Computed values

formula	system	method	shortest Fe–F bond length [Å]	longest Fe–F bond distance [Å]	Fe–OH₂ distance [Å]
[FeF4(H2O)2]⁻ in aqueous solution	octahedral, sextet	B3LYP-D4/C-PCM with no outer waters	1.892	1.909	2.248